Relaxed structures from a DFT study of V on Si's site at the Frank partial of vacancy type in Si (Fd-3m)

They can include metastable forms and reference structures, such as a clean host or a free molecule. Learned potentials proposed many of the starting structures, and made any amorphous part.

The defect in the dipole's cell (Si615V, charge +1, net moment 2 μB), relaxed in r2SCAN:
616
Lattice="21.269 -20.057 -2.2998 19.0102 20.057 1.6686 0 0 15.3992" pbc="T T T"
Si 34.01 -6.042 -0.564
Si 33.996 -3.641 -0.567
Si 29.574 -3.131 -0.575
Si 36.235 -2.79 -0.587
Si 36.198 -0.395 -0.582
Si 31.839 -7.057 -0.533
Si 22.988 -13.391 -0.355
Si 23.021 -11.039 -0.363
Si 29.708 -10.609 -0.445
Si 25.249 -10.17 -0.394
Si 25.284 -7.811 -0.399
Si 20.733 -7.303 -0.359
Si 27.474 -6.812 -0.437
Si 20.728 -4.996 -0.36
Si 27.51 -4.434 -0.432
Si 22.931 -4.227 -0.37
Si 18.605 -1.136 -0.383
Si 18.419 -17.281 -0.319
Si 20.696 -16.529 -0.333
Si 20.73 -14.178 -0.332
Si 16.172 -13.322 -0.289
Si 16.191 -10.958 -0.287
Si 18.474 -10.343 -0.324
Si 18.493 -8.024 -0.336
Si 14.016 -6.875 -0.292
Si 14.032 -4.541 -0.332
Si 16.34 -4.168 -0.349
Si 22.785 -1.946 -0.309
Si 11.758 -9.704 -0.188
Si 11.724 -7.317 -0.159
Si 24.905 -1.129 -0.248
Si 24.773 1.137 -0.196
Si 27.022 1.478 -0.154
Si 7.35 -6.049 -0.079
Si 7.382 -3.633 -0.037
Si 9.653 -2.884 -0.044
Si 0.545 0.389 0.038
Si 2.799 -0.385 0.053
Si 7.305 0.437 0.135
Si 9.543 -0.35 0.246
Si 13.183 -1.364 1.271
Si 32.7 -0.445 1.348
Si 39.67 -0.384 1.32
Si 30.337 0.422 1.268
Si 37.414 0.392 1.308
Si 30.692 -6.322 1.39
Si 30.657 -3.893 1.398
Si 32.83 -2.879 1.365
Si 15.462 -1.139 1.424
Si 30.561 2.944 1.396
Si 32.851 3.66 1.393
Si 32.904 6.081 1.424
Si 26.361 -13.267 1.54
Si 26.389 -10.893 1.526
Si 28.57 -9.898 1.484
Si 28.601 -7.513 1.481
Si 24.127 -7.146 1.535
Si 24.135 -4.815 1.542
Si 26.342 -3.887 1.525
Si 19.619 -1.922 1.549
Si 15.439 1.127 1.521
Si 28.554 7.37 1.495
Si 28.518 9.756 1.524
Si 21.848 -17.292 1.587
Si 24.108 -16.496 1.576
Si 17.309 -14.124 1.626
Si 24.132 -14.134 1.566
Si 19.587 -13.426 1.597
Si 19.618 -11.085 1.595
Si 21.873 -10.321 1.566
Si 15.111 -10.084 1.646
Si 21.897 -7.987 1.56
Si 15.106 -7.741 1.628
Si 17.397 -7.238 1.592
Si 17.418 -4.94 1.576
Si 19.64 -4.227 1.567
Si 12.962 -3.651 1.592
Si 26.211 -1.576 1.641
Si 21.765 -1.151 1.598
Si 17.548 1.948 1.59
Si 23.955 4.191 1.642
Si 26.258 4.584 1.636
Si 26.265 6.919 1.608
Si 21.785 8.04 1.647
Si 21.794 10.359 1.649
Si 24.075 10.983 1.616
Si 24.086 13.344 1.629
Si 12.836 -10.627 1.721
Si 27.803 0.28 1.713
Si 21.715 1.15 1.659
Si 23.861 1.918 1.739
Si 17.36 4.227 1.672
Si 12.772 4.415 1.736
Si 19.56 5.005 1.657
Si 19.546 7.312 1.671
Si 14.986 7.805 1.713
Si 15.014 10.166 1.722
Si 17.242 11.042 1.69
Si 17.265 13.395 1.695
Si 19.522 14.185 1.67
Si 19.545 16.535 1.683
Si 21.82 17.289 1.67
Si 8.407 -6.989 1.83
Si 10.653 -6.362 1.792
Si 10.656 -3.944 1.839
Si 12.798 6.794 1.756
Si 10.554 10.593 1.777
Si 3.964 -3.552 1.918
Si 6.236 -2.802 1.905
Si 10.689 3.141 1.933
Si 6.222 3.654 1.939
Si 6.233 6.047 1.913
Si 8.413 7.045 1.878
Si 6.184 -0.39 2.034
Si 3.943 0.404 1.988
Si 3.985 2.796 1.951
Si 10.562 0.677 2.227
Si 12.607 -0.117 3.139
Si 36.251 -2.791 3.249
Si 36.265 -0.397 3.212
Si 34.01 0.401 3.194
Si 31.844 -7.062 3.308
Si 34.016 -6.047 3.281
Si 34.015 -3.648 3.271
Si 29.495 -3.166 3.332
Si 34.004 2.824 3.298
Si 36.281 3.566 3.279
Si 29.707 -10.607 3.407
Si 27.451 -6.858 3.42
Si 27.506 -4.506 3.438
Si 16.461 -1.899 3.369
Si 14.228 1.583 3.44
Si 29.651 4.023 3.38
Si 29.629 6.43 3.404
Si 31.874 7.045 3.365
Si 18.424 -17.28 3.528
Si 20.698 -16.53 3.515
Si 20.73 -14.18 3.518
Si 22.986 -13.397 3.494
Si 23.015 -11.048 3.488
Si 18.487 -10.33 3.526
Si 25.242 -10.187 3.458
Si 18.502 -8.012 3.513
Si 25.27 -7.836 3.457
Si 20.743 -7.293 3.489
Si 20.74 -4.985 3.487
Si 14.033 -4.541 3.519
Si 16.341 -4.168 3.501
Si 22.946 -4.217 3.474
Si 22.813 -1.931 3.504
Si 18.607 -1.138 3.465
Si 24.945 -1.129 3.535
Si 18.557 1.163 3.518
Si 25.176 7.781 3.538
Si 25.168 10.125 3.533
Si 27.442 10.682 3.467
Si 16.199 -13.299 3.561
Si 16.206 -10.94 3.563
Si 14.017 -6.875 3.559
V 29.142 -0.603 3.591
Si 24.954 1.131 3.626
Si 20.701 1.935 3.573
Si 27.354 3.705 3.561
Si 13.974 3.868 3.637
Si 20.658 4.241 3.576
Si 16.163 4.82 3.607
Si 22.876 4.962 3.567
Si 16.156 7.147 3.63
Si 22.888 7.262 3.567
Si 18.382 7.996 3.601
Si 18.395 10.329 3.609
Si 20.649 11.099 3.58
Si 20.671 13.438 3.589
Si 16.117 14.136 3.624
Si 22.948 14.142 3.563
Si 16.13 16.5 3.624
Si 18.39 17.296 3.61
Si 11.759 -9.702 3.664
Si 11.725 -7.316 3.692
Si 11.66 7.486 3.693
Si 11.694 9.876 3.694
Si 13.87 10.886 3.653
Si 13.889 13.266 3.652
Si 7.35 -6.049 3.771
Si 7.381 -3.633 3.812
Si 9.652 -2.884 3.806
Si 27.252 1.388 3.758
Si 9.554 6.317 3.803
Si 2.801 -0.383 3.901
Si 0.549 0.389 3.881
Si 7.358 2.872 3.867
Si 9.542 3.887 3.852
Si 7.302 0.437 3.984
Si 9.54 -0.349 4.095
Si 30.867 0.53 4.965
Si 13.181 -1.365 5.12
Si 33.001 -0.419 5.15
Si 37.422 0.392 5.149
Si 30.714 -3.952 5.185
Si 32.877 -2.868 5.195
Si 39.676 -0.382 5.166
Si 32.919 3.707 5.248
Si 28.572 -9.9 5.343
Si 28.61 -7.516 5.336
Si 30.723 -6.361 5.256
Si 15.46 -1.138 5.272
Si 30.667 2.99 5.29
Si 32.94 6.113 5.274
Si 28.556 7.376 5.349
Si 21.849 -17.291 5.438
Si 24.109 -16.495 5.427
Si 24.133 -14.134 5.417
Si 19.594 -13.423 5.45
Si 26.362 -13.267 5.392
Si 19.619 -11.085 5.447
Si 26.39 -10.893 5.379
Si 21.872 -10.324 5.418
Si 21.89 -7.992 5.413
Si 17.399 -7.237 5.441
Si 24.115 -7.157 5.388
Si 17.422 -4.938 5.425
Si 24.115 -4.832 5.4
Si 19.644 -4.226 5.414
Si 26.309 -3.914 5.367
Si 12.961 -3.651 5.442
Si 19.642 -1.919 5.388
Si 21.795 -1.153 5.43
Si 15.437 1.127 5.37
Si 17.547 1.948 5.437
Si 28.518 9.76 5.376
Si 17.319 -14.119 5.478
Si 15.112 -10.084 5.496
Si 15.107 -7.74 5.479
Si 26.072 -1.623 5.493
Si 21.765 1.149 5.479
Si 23.928 1.902 5.539
Si 17.36 4.227 5.519
Si 23.962 4.181 5.483
Si 26.261 4.575 5.478
Si 19.561 5.005 5.504
Si 26.271 6.912 5.454
Si 19.545 7.312 5.519
Si 21.784 8.039 5.495
Si 21.794 10.359 5.498
Si 17.241 11.042 5.539
Si 24.075 10.984 5.466
Si 24.085 13.345 5.479
Si 17.266 13.395 5.543
Si 19.522 14.186 5.519
Si 19.546 16.536 5.53
Si 21.821 17.29 5.518
Si 12.837 -10.629 5.572
Si 10.652 -6.362 5.642
Si 12.77 4.416 5.587
Si 12.797 6.794 5.605
Si 14.985 7.805 5.563
Si 15.013 10.166 5.57
Si 10.556 10.59 5.624
Si 8.406 -6.987 5.68
Si 10.655 -3.944 5.689
Si 8.412 7.047 5.73
Si 3.963 -3.55 5.767
Si 6.235 -2.801 5.754
Si 27.718 0.059 5.759
Si 3.943 0.404 5.838
Si 3.984 2.796 5.801
Si 10.687 3.141 5.783
Si 6.221 3.655 5.789
Si 6.233 6.048 5.763
Si 6.184 -0.39 5.884
Si 10.559 0.676 6.077
Si 29.775 -0.687 6.749
Si 12.606 -0.118 6.988
Si 34.027 -6.053 7.131
Si 34.03 -3.655 7.109
Si 29.604 -3.164 7.097
Si 36.267 -2.792 7.101
Si 36.335 -0.398 7.092
Si 34.118 0.412 7.067
Si 36.304 3.574 7.134
Si 31.861 -7.081 7.172
Si 16.468 -1.897 7.211
Si 34.04 2.83 7.152
Si 29.638 4.028 7.218
Si 31.874 7.042 7.214
Si 22.992 -13.389 7.346
Si 23.023 -11.038 7.339
Si 29.71 -10.612 7.262
Si 25.251 -10.169 7.309
Si 25.285 -7.81 7.306
Si 20.733 -7.302 7.342
Si 27.476 -6.809 7.267
Si 20.725 -4.995 7.34
Si 27.512 -4.428 7.279
Si 16.342 -4.167 7.349
Si 22.927 -4.226 7.329
Si 18.617 -1.138 7.303
Si 14.226 1.583 7.287
Si 29.625 6.434 7.258
Si 27.441 10.683 7.318
Si 18.435 -17.276 7.385
Si 20.706 -16.525 7.37
Si 20.736 -14.175 7.371
Si 16.183 -13.318 7.41
Si 16.195 -10.955 7.414
Si 18.478 -10.341 7.376
Si 18.493 -8.022 7.364
Si 14.017 -6.874 7.409
Si 14.034 -4.54 7.368
Si 22.771 -1.944 7.372
Si 24.884 -1.127 7.429
Si 18.578 1.163 7.351
Si 20.729 1.933 7.396
Si 27.34 3.672 7.392
Si 20.659 4.239 7.421
Si 22.877 4.955 7.408
Si 22.89 7.256 7.411
Si 25.177 7.776 7.382
Si 18.381 7.996 7.449
Si 25.168 10.122 7.381
Si 20.648 11.099 7.429
Si 20.671 13.439 7.438
Si 22.947 14.144 7.411
Si 11.757 -9.704 7.513
Si 11.725 -7.316 7.542
Si 24.894 1.14 7.5
Si 13.974 3.868 7.486
Si 16.163 4.82 7.455
Si 16.155 7.147 7.478
Si 11.66 7.486 7.543
Si 11.695 9.876 7.544
Si 18.395 10.329 7.458
Si 13.872 10.884 7.503
Si 13.894 13.261 7.499
Si 16.12 14.136 7.472
Si 16.136 16.5 7.47
Si 18.395 17.298 7.458
Si 7.348 -6.047 7.621
Si 7.38 -3.631 7.663
Si 9.651 -2.883 7.656
Si 0.549 0.39 7.734
Si 27.184 1.36 7.653
Si 7.357 2.872 7.718
Si 9.542 3.887 7.702
Si 9.554 6.316 7.654
Si 2.801 -0.383 7.751
Si 7.299 0.438 7.837
Si 9.539 -0.349 7.946
Si 30.72 0.366 8.785
Si 32.956 -0.428 8.934
Si 30.728 -3.893 9.042
Si 32.904 -2.867 9.035
Si 13.19 -1.365 8.968
Si 39.698 -0.383 9.032
Si 37.458 0.396 9.024
Si 30.714 -6.33 9.085
Si 15.471 -1.138 9.119
Si 30.62 2.919 9.085
Si 32.888 3.664 9.087
Si 32.918 6.084 9.122
Si 26.362 -13.264 9.242
Si 26.391 -10.889 9.229
Si 28.571 -9.891 9.189
Si 28.609 -7.501 9.182
Si 24.119 -7.148 9.236
Si 24.119 -4.82 9.245
Si 26.31 -3.875 9.221
Si 19.615 -1.924 9.243
Si 15.445 1.127 9.209
Si 28.551 7.375 9.199
Si 28.516 9.759 9.227
Si 21.848 -17.291 9.294
Si 24.108 -16.495 9.28
Si 17.311 -14.124 9.328
Si 24.133 -14.133 9.269
Si 19.588 -13.426 9.299
Si 19.617 -11.087 9.296
Si 21.871 -10.322 9.267
Si 15.105 -10.092 9.346
Si 21.891 -7.99 9.262
Si 15.101 -7.746 9.329
Si 17.392 -7.242 9.292
Si 17.414 -4.943 9.276
Si 19.634 -4.23 9.267
Si 12.963 -3.65 9.292
Si 21.759 -1.154 9.292
Si 21.725 1.146 9.335
Si 17.556 1.947 9.272
Si 23.952 4.183 9.333
Si 26.255 4.563 9.315
Si 26.266 6.903 9.296
Si 21.784 8.037 9.34
Si 21.793 10.358 9.346
Si 24.073 10.986 9.311
Si 24.084 13.347 9.327
Si 12.83 -10.639 9.42
Si 26.077 -1.584 9.367
Si 23.875 1.908 9.408
Si 17.361 4.225 9.366
Si 12.772 4.416 9.437
Si 19.56 5.004 9.35
Si 19.545 7.311 9.366
Si 14.987 7.805 9.413
Si 15.015 10.165 9.421
Si 17.242 11.042 9.389
Si 17.267 13.395 9.393
Si 19.523 14.186 9.369
Si 19.547 16.537 9.38
Si 21.821 17.291 9.369
Si 8.406 -6.986 9.529
Si 10.653 -6.361 9.491
Si 10.656 -3.943 9.538
Si 12.798 6.795 9.456
Si 10.563 10.577 9.485
Si 3.961 -3.55 9.62
Si 6.233 -2.801 9.606
Si 10.689 3.141 9.633
Si 6.22 3.653 9.641
Si 6.233 6.046 9.615
Si 8.413 7.043 9.583
Si 6.178 -0.39 9.737
Si 27.701 0.114 9.657
Si 3.934 0.404 9.694
Si 3.982 2.795 9.653
Si 10.565 0.676 9.926
Si 29.705 -0.68 10.659
Si 12.615 -0.115 10.835
Si 36.289 -0.395 10.925
Si 34.052 0.408 10.896
Si 31.85 -7.054 11.013
Si 34.025 -6.048 10.98
Si 34.031 -3.651 10.966
Si 29.582 -3.148 10.958
Si 36.263 -2.789 10.951
Si 34.018 2.824 11
Si 36.289 3.568 10.982
Si 29.619 3.986 11.046
Si 29.71 -10.605 11.107
Si 27.473 -6.806 11.116
Si 27.504 -4.427 11.125
Si 16.465 -1.899 11.068
Si 14.239 1.584 11.134
Si 29.619 6.407 11.094
Si 31.864 7.029 11.061
Si 18.413 -17.281 11.238
Si 20.693 -16.531 11.22
Si 20.728 -14.18 11.221
Si 22.986 -13.392 11.196
Si 23.02 -11.04 11.188
Si 18.474 -10.343 11.226
Si 25.249 -10.169 11.157
Si 18.491 -8.024 11.214
Si 25.283 -7.81 11.154
Si 20.731 -7.304 11.19
Si 20.725 -4.997 11.189
Si 14.032 -4.542 11.218
Si 16.339 -4.169 11.2
Si 22.926 -4.224 11.178
Si 22.75 -1.944 11.225
Si 18.612 -1.139 11.166
Si 18.551 1.162 11.204
Si 20.694 1.934 11.249
Si 27.315 3.686 11.248
Si 25.17 7.783 11.221
Si 25.165 10.127 11.225
Si 27.439 10.685 11.166
Si 16.176 -13.322 11.26
Si 16.192 -10.958 11.263
Si 14.015 -6.876 11.258
Si 24.854 -1.119 11.279
Si 13.977 3.867 11.335
Si 20.652 4.24 11.27
Si 16.166 4.819 11.304
Si 22.868 4.96 11.258
Si 16.157 7.146 11.328
Si 22.885 7.26 11.26
Si 18.383 7.995 11.299
Si 18.395 10.328 11.308
Si 20.649 11.098 11.279
Si 20.67 13.438 11.289
Si 16.125 14.134 11.325
Si 22.947 14.143 11.263
Si 16.141 16.498 11.325
Si 18.399 17.297 11.312
Si 11.756 -9.706 11.361
Si 11.724 -7.318 11.391
Si 24.837 1.146 11.367
Si 11.663 7.481 11.398
Si 11.701 9.87 11.402
Si 13.875 10.883 11.355
Si 13.899 13.261 11.352
Si 7.349 -6.048 11.471
Si 7.381 -3.632 11.512
Si 9.652 -2.884 11.505
Si 27.111 1.39 11.506
Si 9.556 6.314 11.505
Si 2.796 -0.384 11.615
Si 0.542 0.389 11.605
Si 7.359 2.871 11.568
Si 9.543 3.885 11.553
Si 7.302 0.437 11.685
Si 9.542 -0.349 11.794
Si 30.696 0.377 12.654
Si 13.185 -1.363 12.818
Si 32.922 -0.425 12.794
Si 30.708 -6.321 12.939
Si 30.714 -3.884 12.902
Si 32.889 -2.864 12.886
Si 39.646 -0.382 12.891
Si 37.375 0.39 12.891
Si 30.603 2.92 12.935
Si 32.872 3.66 12.938
Si 28.571 -9.891 13.036
Si 28.609 -7.502 13.029
Si 15.464 -1.138 12.971
Si 32.912 6.08 12.972
Si 28.547 7.369 13.038
Si 21.847 -17.292 13.139
Si 24.108 -16.495 13.127
Si 24.133 -14.132 13.117
Si 19.581 -13.431 13.149
Si 26.362 -13.264 13.09
Si 19.613 -11.09 13.145
Si 26.391 -10.888 13.076
Si 21.869 -10.324 13.116
Si 21.89 -7.991 13.11
Si 17.393 -7.242 13.142
Si 24.117 -7.148 13.084
Si 17.415 -4.943 13.126
Si 24.119 -4.82 13.093
Si 19.636 -4.23 13.117
Si 26.307 -3.871 13.07
Si 12.962 -3.65 13.141
Si 19.624 -1.924 13.104
Si 15.443 1.128 13.067
Si 17.554 1.948 13.134
Si 26.255 6.931 13.141
Si 28.516 9.755 13.071
Si 17.3 -14.131 13.179
Si 15.105 -10.091 13.195
Si 15.102 -7.746 13.178
Si 26.061 -1.58 13.202
Si 21.772 -1.154 13.159
Si 21.682 1.146 13.189
Si 17.361 4.226 13.219
Si 23.938 4.191 13.186
Si 26.233 4.604 13.152
Si 19.561 5.004 13.204
Si 19.546 7.311 13.218
Si 21.785 8.038 13.193
Si 21.794 10.358 13.197
Si 17.243 11.042 13.241
Si 24.075 10.982 13.163
Si 24.085 13.344 13.178
Si 17.266 13.396 13.248
Si 19.522 14.186 13.222
Si 19.543 16.537 13.236
Si 21.819 17.29 13.223
Si 12.83 -10.636 13.269
Si 10.653 -6.362 13.34
Si 23.817 1.919 13.258
Si 12.774 4.412 13.287
Si 12.801 6.79 13.308
Si 14.988 7.804 13.264
Si 15.015 10.166 13.274
Si 10.558 10.594 13.328
Si 8.407 -6.989 13.378
Si 10.656 -3.944 13.388
Si 8.414 7.047 13.43
Si 3.963 -3.553 13.469
Si 6.235 -2.802 13.455
Si 27.669 0.128 13.472
Si 3.946 0.404 13.543
Si 3.986 2.796 13.503
Si 10.69 3.139 13.483
Si 6.223 3.655 13.49
Si 6.234 6.048 13.464
Si 6.187 -0.391 13.586
Si 10.563 0.676 13.776
Si 29.656 -0.644 14.525
Si 12.61 -0.117 14.687
Si 33.906 0.394 14.819
Si 36.268 3.559 14.835
Si 16.459 -1.898 14.918
Si 33.986 2.815 14.86
Si 29.61 4.008 14.894
Si 29.615 6.42 14.94
Si 31.862 7.033 14.91
Si 14.233 1.582 14.988
Si 27.441 10.681 15.015
Si 18.556 1.164 15.067
Si 20.7 1.936 15.122
Si 27.301 3.754 15.076
Si 20.654 4.242 15.126
Si 22.871 4.964 15.118
Si 22.887 7.263 15.116
Si 25.174 7.78 15.085
Si 25.167 10.125 15.081
Si 20.65 11.098 15.13
Si 20.672 13.437 15.139
Si 22.949 14.141 15.113
Si 13.977 3.865 15.187
Si 16.165 4.818 15.156
Si 16.157 7.146 15.18
Si 11.661 7.487 15.243
Si 18.383 7.994 15.15
Si 11.695 9.879 15.246
Si 18.396 10.327 15.159
Si 13.87 10.888 15.205
Si 13.889 13.268 15.207
Si 16.116 14.139 15.177
Si 16.125 16.504 15.183
Si 18.386 17.298 15.167
Si 7.36 2.871 15.417
Si 9.544 3.886 15.401
Si 9.556 6.316 15.353
